DFT results

crystal, space group, method, largest paramagnetic-state d-shell local moment at long times [Bohr magnetons], largest instantaneous d-shell moment m_inst [Bohr magnetons], mass enhancement m*/m
Cu3Co4, I4/mmm, PBEsol+DMFT, 0.850, 1.615, 2.406